{"compound": "MgO (100) surface, no adsorbates", "system": "reaction Mg* + BF3(g) → [1 B in Mg's place, with 1 F adsorbed]* + MgF2(g) at a top Mg atom (originally bonded to 5 O), 1.41 nm² cell", "method": "rev-vdW-DF2//r2SCAN+rVV10", "remark": "not checked against measurements", "ΔE_conv [eV]": 2.83}
{"compound": "bare monoclinic HfO2(-111)", "system": "reaction Hf* + TiCl4(g) → [1 Ti in Hf's place]* + HfCl4(g) at a top Hf atom (originally bonded to 6 O), 1.31 nm² cell", "method": "ωB97M-V//r2SCAN+rVV10", "remark": "not checked against measurements", "ΔE_conv [eV]": 0.70}
{"compound": "pristine bixbyite In2O3(111) surface", "system": "reaction In* + BCl3(g) → [1 B in In's place]* + InCl3(g) at a top In atom (originally bonded to 5 O), 1.78 nm² cell", "method": "RPBE//r2SCAN+rVV10", "remark": "not checked against measurements", "ΔE_conv [eV]": -0.33}
{"compound": "clean wurtzite ZnO(10-10) surface", "system": "reaction Zn* + NbF5(g) → [1 Nb in Zn's place, with 3 F adsorbed]* + ZnF2(g) at a top Zn atom (originally bonded to 3 O), 1.34 nm² cell", "method": "RPBE//r2SCAN+rVV10", "remark": "not checked against measurements", "ΔE_conv [eV]": -0.15}
{"compound": "clean β-Ga2O3(010) surface", "system": "reaction Ga* + NbCl5(g) → [1 Nb in Ga's place, with 2 Cl adsorbed]* + GaCl3(g) at a top Ga atom (originally bonded to 3 O), 1.37 nm² cell", "method": "ωB97M-V//r2SCAN+rVV10", "remark": "not checked against measurements; the surface is metastable, as it has a lower form", "ΔE_conv [eV]": -4.79}
{"compound": "clean (110) facet of rutile-structured TiO2", "system": "reaction Ti* + NbF5(g) → [1 Nb in Ti's place, with 1 F adsorbed]* + TiF4(g) at a top Ti atom (originally bonded to 5 O), 1.15 nm² cell", "method": "HSE06-D3(BJ)//r2SCAN+rVV10", "remark": "not checked against measurements; sensitive to the slab's thickness", "ΔE_conv [eV]": -1.04}
{"compound": "bare α-Al2O3(0001)", "system": "reaction Al* + Ga(CH3)3(g) → [1 Ga in Al's place]* + Al(CH3)3(g) at a top Al atom (originally bonded to 3 O), 1.37 nm² cell", "method": "r2SCAN+rVV10", "remark": "not checked against measurements", "ΔE_conv [eV]": 2.24}
{"compound": "bare bixbyite Y2O3(111)", "system": "reaction Y* + WF6(g) → [1 W in Y's place, with 3 F adsorbed]* + YF3(g) at a top Y atom (originally bonded to 5 O), 1.94 nm² cell", "method": "rev-vdW-DF2//r2SCAN+rVV10", "remark": "not checked against measurements", "ΔE_conv [eV]": -4.69}